Calculated properties

Crystal & Space group & Method & ρ_calc [g/cm^3] & Mean nearest-neighbour distance [Å] & Unit-cell edge length a [Å] & Unit-cell parameter b [Å] & Cell parameter along the c axis [Å] & Conventional unit-cell parameter β [°] \\
\hline
Ge3Ni2 & C2/c, No. 15 & r²SCAN & 7.298 & 2.316 & 10.42 & 5.677 & 6.171 & 123.3 \\